Cd substituting for Al at the Σ9 (221)[1-10] symmetric tilt grain boundary in fcc Al, one Cd atom per 0.48 nm² of boundary, pulled along its normal at 0 K with the lateral lattice held, 80-site bicrystal 5.6 Å across at its narrowest with boundaries 14 Å apart by r2SCAN (remark: not checked against measurements; too small to tell from the scatter between runs) → relative change in ideal tensile strength σ_max from the clean-boundary value 3.0 %